compound; symmetry; functional; remark; result
hexagonal Ba3GaN3; No. 176; r²SCAN; -; calculated least direct gap 0.74 eV
monoclinic V2MoO8; No. 8; r²SCAN+rVV10; -; calculated least direct gap 1.67 eV
trigonal SrZnNiF6; No. 163; r²SCAN+U; -; calculated least direct gap 5.49 eV
RbDy2CuSe4; Cmcm; r²SCAN+rVV10; 4f levels left out; calculated least direct gap 1.22 eV
tetragonal MgGaAlSe4; No. 82; r²SCAN+rVV10; -; calculated least direct gap 2.81 eV
monoclinic BaCo3O6; No. 12; r²SCAN+U; -; calculated least direct gap 1.69 eV
monoclinic Ba2YWO6; No. 12; r²SCAN+U; -; "calculated least direct gap 1.03 eV; calculated band gap with spin-orbit coupling 1.00 eV"
trigonal Bi4SiSe7; No. 164; r²SCAN+rVV10; -; "calculated least direct gap 0.59 eV; calculated band gap with spin-orbit coupling 0.10 eV"